| Crystal | System | Method | Remark | Isotropic hyperfine constant a_iso of ¹³⁹La [MHz] | Anisotropic ¹³⁹La hyperfine coupling constant b (A∥ = a + 2b) [MHz] |
|---|---|---|---|---|---|
| A-type La2O3 | Mn-on-La substitution (Mn_La), charge 0, spin 2, about C1 symmetry, nucleus: La with 7 O at 2.36 to 2.75 Å, 4.03 Å from the atom with the most spin, mean of 2 alike | r²SCAN on HSE06 geometries | hardly checked against measurements for such a metal; the isotropic part lacks core polarization | 3.23 | 0.49 |